* Hf$_5$FeS$_6$ [No. 162]: r2SCAN (remark: not the ground state; doubtful: the cell and its end members may not have kept one structure) HfS–FeS mixing energy (P63/mmc endmembers as reference) -22.31 meV/atom
* HfFeS$_2$ [No. 162]: AM05+SOC (remark: not the ground state; doubtful: it includes the strain energy of another functional's geometry) HfS–FeS mixing energy (P63/mmc endmembers as reference) 107.6 meV/atom